DFT results

r²SCAN gives Mg6PtIn2 (P-62m) a bulk resistivity times mean free path along the axis where the product is largest of 15.0 ×10⁻¹⁶ Ω m². r2SCAN+rVV10 predicts that La4Sb2PN2 (C2/m, #12) has a spectral reflectance R(λ) at 450 nm of 31 %, a spectral reflectance R(λ) at 550 nm of 28 %, a spectral reflectance R(λ) at 633 nm of 25 % and a spectral reflectance R(λ) at 650 nm of 25 %. r²SCAN gives Cu2TiSn (P4/mmm) a 5p orbital population per Sn atom (occupied states) of 3.2 and an occupied Sn 5p band center relative to the Fermi level of -3.55 eV. r2SCAN+U gives LiSrUBr6 (P-31c, #163) a magnitude of the U spin magnetic moment with spin-orbit coupling of 2.68 μB and a total spin magnetic moment with spin-orbit coupling of 2.90 μB per formula unit. r2SCAN+U+rVV10 gives Mn(N2H5)2(SO4)2 (P-1) an average Bader volume per Mn atom of 10.2 Å³, an average Bader volume per N atom of 11.5 Å³, an average Bader volume per H atom of 2.5 Å³, an average Bader volume per S atom of 3.6 Å³ and an average Bader volume per O atom of 15.8 Å³. r²SCAN gives ScTi2Ir9 (P4/mmm, #123) an elastic constant C11 of 430 GPa, an elastic constant C12 of 236 GPa, an elastic constant C13 of 232 GPa, an elastic constant C33 of 428 GPa, an elastic constant C44 of 218 GPa and an elastic constant C66 of 224 GPa. r²SCAN gives ThSc2 (R-3m, #166) a width of the photon-energy range with hyperbolic dispersion of 0.00 eV and a mean imaginary dielectric constant ε₂ due to interband transitions at wavelengths of 800 to 2500 nm of 47. r²SCAN predicts that VIr (Cmmm, #65) has a wavelength of the reflectance dip of 610 nm and a reflectance at the dip of 61 %. r²SCAN gives LiAgHfCl6 (P-31c, #163) a non-SOC r2SCAN band gap of 3.20 eV. r2SCAN+U gives Mn2Ti3Sn(PO4)6 (R3, #146) a main component V_zz of the EFG tensor at Sn of 0.73 ×10²¹ V/m² and a Sn-site field-gradient asymmetry parameter of 0.00. r2SCAN+rVV10 gives Ba2InGeTe5 (Cmc21) an electronic density of states at the Fermi level N(E_F) of 0.36 per eV per atom. r²SCAN gives V3MnRu4 (R-3m, #166) a bulk resistivity times mean free path along the axis where the product is largest of 55.6 ×10⁻¹⁶ Ω m². r²SCAN gives YMnC2 (Amm2, #38) an interband ε_2 at 3 eV of 10 and an interband ε_2 at 5 eV of 6.0. r²SCAN gives SrHfGeO5 (C2/c, #15) a density of states effective mass for electrons of 0.45 mₑ, a conduction band effective density of states N_c at 300 K of 7.7e+18 cm^-3, a gap to the next-higher conduction band of 1.10 eV, an effective hole mass of 1.1 mₑ, a m*_DOS,h of 4.6 mₑ and a valence band effective density of states N_v at 300 K of 2.5e+20 cm^-3. r²SCAN gives Pt2RhIn (P4/mmm, #123) a mean net atomic charge of Pt from Bader analysis of -0.47 e, a mean net atomic charge of Rh from Bader analysis of -0.11 e and a mean net atomic charge of In from Bader analysis of 1.05 e. r²SCAN gives Sc4Co3 (R-3m, #166) a 3d orbital population per Sc atom (occupied states) of 2.0, an occupied Sc 3d band center relative to the Fermi level of -1.46 eV, a 3d orbital population per Co atom (occupied states) of 8.0 and an occupied Co 3d band center relative to the Fermi level of -1.54 eV. r²SCAN gives MgZrNi4 (F-43m, #216) an average Bader volume per Mg atom of 5.5 Å³, an average Bader volume per Zr atom of 14.2 Å³ and an average Bader volume per Ni atom of 14.8 Å³. r2SCAN+U gives Li3FeV(PO4)2(OH)2 (P1, #1) a density of states effective mass for electrons of 20 mₑ, a conduction band effective density of states N_c at 300 K of 2.2e+21 cm^-3, an energy separation to the next conduction band of the same spin of 1.20 eV, an effective hole mass of 33 mₑ, a m*_DOS,h of 16 mₑ and a valence band effective density of states N_v at 300 K of 1.6e+21 cm^-3. r²SCAN gives PbIr2O6 (P-31m) an interband ε_2 at 0.5 eV of 45, an interband ε_2 at 0.75 eV of 32, an interband ε_2 at 1 eV of 14, an interband ε_2 at 1.25 eV of 5.6, an interband ε_2 at 1.5 eV of 2.9 and an interband ε_2 at 2 eV of 3.3. r2SCAN+rVV10 predicts that CaCl2·4H2O (P21/c, #14) has an energy spacing of the two uppermost valence bands of 0.00 eV. r2SCAN+rVV10 predicts that La4SbPTe2 (P2/m, #10) has an occupied Sb 5p band center relative to the Fermi level of -2.37 eV, a 3p orbital population per P atom (occupied states) of 3.8, an occupied P 3p band center relative to the Fermi level of -2.64 eV, a 5s orbital population per Te atom (occupied states) of 1.6, an occupied Te 5s band center relative to the Fermi level of -11.90 eV and a 5p orbital population per Te atom (occupied states) of 4.4. r²SCAN predicts that Y2RhIr3Si4 (P-4m2, #115) has an Y 4d projected DOS at the Fermi level (states/eV per Y atom) of 0.59, a Rh 4d projected DOS at the Fermi level (states/eV per Rh atom) of 0.33, an Ir 5d projected DOS at the Fermi level (states/eV per Ir atom) of 0.31 and a Si 3p projected DOS at the Fermi level (states/eV per Si atom) of 0.20. r2SCAN+rVV10 gives C11H14N2O4 (P21, #4) a mean net atomic charge of C from Bader analysis of 0.33 e, a mean net atomic charge of H from Bader analysis of 0.21 e, a mean net atomic charge of O from Bader analysis of -1.24 e and a mean net atomic charge of N from Bader analysis of -0.81 e. GW (G₀W₀@r2SCAN) predicts that HgCd2SeS2 (Cmc21, #36) has a theoretical smallest direct gap of 1.50 eV, a spectral weight of the quasiparticle peak at the VBM of 0.75, a Z factor at the conduction band edge of 0.78, a theoretical fundamental gap including spin–orbit effects of 1.46 eV and a theoretical E_g^dir (with SOC) of 1.46 eV. r2SCAN+rVV10 predicts that Ti2TaSe6 (P-31m, #162) has a wavelength of the reflectance dip of 470 nm and a reflectance at the dip of 23 %. r²SCAN gives Mg5HfIr6 (Cmmm, #65) a Hf 5d projected DOS at the Fermi level (states/eV per Hf atom) of 0.27 and an Ir 5d projected DOS at the Fermi level (states/eV per Ir atom) of 0.37. r²SCAN gives La2MgZn4In3 (P-4m2) a CIELAB lightness of 79, a CIELAB a* (+ red, − green) of 0.00, a CIELAB b* of 0.00 and a metric chroma C*_ab of 0.00. r²SCAN predicts that PuCuAsO (P4/nmm, #129) has a mean atomic volume of 16 Å³ per atom. r²SCAN gives NaHgPO4 (Cmcm, #63) an elastic constant C44 of 25.8 GPa, an elastic constant C55 of 28.8 GPa and an elastic constant C66 of 24.2 GPa. r2SCAN+rVV10 gives PuI2Br6 (C2/c, #15) a theoretical bandgap energy of 0.1 eV. r²SCAN gives Sr2Ag2Sn (C2/c, #15) a N(E_F) with SOC of 0.16 per eV per atom. r²SCAN predicts that SrNi5Si2 (Immm, #71) has an interband ε_2 at 3 eV of 8.9 and an interband ε_2 at 5 eV of 5.0.